Formula; Symmetry; Case; Functional; Remark; Result
Rb2LiAlH6; P-3m1; neutral fluorine in an interstitial position (F_i), 60-atom supercell; BEEF-vdW; -; "calculated largest gap near EF 2.219 eV; calculated gap between the highest occupied and lowest unoccupied levels 0.573 eV"
HfFeCoGa; F-43m; Zn substituting for Ga, 1 in 8; PBEsol; -; ΔE_sub 0.96 eV
La3Ni7Cu2; C2/m; Co substituting for Ni (6-fold site), 1 in 21; r²SCAN; -; density of states within about 0.4 eV of the Fermi energy 0.669 states/eV per atom
Mo2CrS2Se4; P3m1; -; rVV10; doubtful; "total spin moment per cell 0.229 Bohr magnetons; maximum site-projected spin moment 1.502 Bohr magnetons"
Cd4FeOSe4(100) surface; I-4; 9.1 Å thin film; r²SCAN; -; γ_surf 0.62 J/m²
CsF2(001) surface; I4/mmm; 17.8 Å thin film; LDA; doubtful: it includes the strain energy of another functional's geometry; γ_surf 0.22 J/m²
CaCo2BP; I4mm; Pd substituting for Co, 1 in 10; optB88-vdW; -; density of states within about 0.4 eV of the Fermi energy 0.463 states/eV per atom
PtPd2Au; C2/m; -; PBEsol; doubtful: it relaxed to a cell whose proportions differ from the given one's by over 8%; V/N 15.2 A^3/atom
SrMgZnGa2; I-4m2; cadmium-for-gallium substitution (Cd_Ga), on 1 of 10 sublattice sites; MACE-MPA-0 (machine-learned potential); -; ΔE_sub 0.44 eV
W3GeSi5; -; (110) film, about 9 Å thick; WC; -; work function 4.45 eV
Nb5Te4; I4/m; -; HSE06; -; density of states within about 0.4 eV of the Fermi energy 0.438 states/eV per atom
TiPtTe4; P-3m1; Al substituting for Pt, 1 in 4; HSE06+D3(BJ); -; density of states within about 0.4 eV of the Fermi energy 0.254 states/eV per atom
BeHgS2; Pmn21; (010) surface, 15.3 Å film; HSE06; -; "average nearest-neighbor distance ⟨dNN⟩ 2.193 Å; vertical distance between the film's topmost and bottommost nuclei 13.38 Å; shortest interatomic distance 2.064 Å"
NiVO4(110) surface; C2/c; 9.0 Å thin film; r²SCAN; -; "average nearest-neighbor distance ⟨dNN⟩ 1.721 Å; vertical distance between the film's topmost and bottommost nuclei 6.774 Å; shortest interatomic distance 1.645 Å"
Sn5S6(010) surface; C2/m; 11.2 Å thin film; MACE-MPA-0 (machine-learned potential); -; γ_surf 0.40 J/m²
Bi2Sb2STe5; Cm; neutral vacancy on the antimony sublattice (V_Sb) (site 2 of 2), 30-atom supercell, referenced to the pure elements; rev-vdW-DF2; -; formation energy 1.91 eV
HfZr2Rh2NiAl3(010) surface; Amm2; 6.1 Å thin film; r2SCAN+rVV10; doubtful; density of states within about 0.2 eV of the Fermi energy 0.942 states/eV per atom
InAlSe3; R3m; -; LDA; -; "directionally averaged hole effective mass (harmonic mean) 0.695 m_0; shear modulus (VRH average) 18.26 GPa; Hill-averaged Young's modulus 47.22 GPa; second-order elastic constant C11 97.43 GPa; second-order elastic constant C12 33.14 GPa"
CaCuF6; R-3; neutral Ca vacancy, 32-atom cell; r2SCAN+D3(BJ); -; "density of states within about 0.4 eV of the Fermi energy 0.309 states/eV per atom; degree of spin polarisation around EF 68.26 %; total spin moment per cell 2 Bohr magnetons; maximum site-projected spin moment 0.726 Bohr magnetons"
Zr2Ni3CuGa2(11-20) surface; P3m1; 10.2 Å thin film; PBEsol; -; work function 4.40 eV
Y3PdAg2(110) surface; P4/mmm; 7.5 Å thin film; r²SCAN; -; work function 3.26 eV
RuGa2; Fddd; (001) surface, 6.5 Å film; r²SCAN; -; "average nearest-neighbor distance ⟨dNN⟩ 2.568 Å; vertical distance between the film's topmost and bottommost nuclei 4.499 Å; shortest interatomic distance 2.501 Å"
Ga3Al5P8; Amm2; silicon-for-phosphorus substitution (Si_P) (site 5 of 6), on 1 of 16 sublattice sites; r²SCAN; doubtful; "total spin moment per cell 0.333 Bohr magnetons; maximum site-projected spin moment 0.077 Bohr magnetons"
RuWO5; Amm2; -; HSE06; -; density of states within about 0.4 eV of the Fermi energy 0.157 states/eV per atom